DFT results

| formula | symmetry | theory | electric field gradient (EFG) V_zz at iron nuclei [×10²¹ V/m²] | Fe quadrupolar asymmetry parameter η_Q |
|---|---|---|---|---|
| La6FeGe2S14 | P3 | r²SCAN | 15.2 | 0.18 |